DFT results

[DSH] tetragonal AsBr2Ca3Cl in P4/mmm: calculated lowest direct band-gap energy E_dir = 3.413 eV
[HSE06] trigonal AgH6K2Rh in P-3m1: calculated lowest direct band-gap energy E_dir = 3.236 eV
[DD-RSH-CAM] tetragonal CuOSSc in P4/nmm: calculated lowest direct band-gap energy E_dir = 3.028 eV
[HSE06] KInC2O6 in R-3, +0.8% biaxial strain in the (0001) plane: calculated lowest direct band-gap energy E_dir = 5.905 eV, strain-induced change in total energy = 0.647 meV per atom, mean biaxial stress (tension positive) = 0.977 GPa